First-principles data

## Mg3Rh3In (R-3m), neutral In interstitial, 28-atom cell
BLYP results
electronic density of states near the Fermi level (within about 0.4 eV): 0.279 states/eV per atom

## La6Ir2CoAu (R3), Li substitutional on Au, 1 in 4
optB88-vdW results
electronic density of states near the Fermi level (within about 0.4 eV): 0.834 states/eV per atom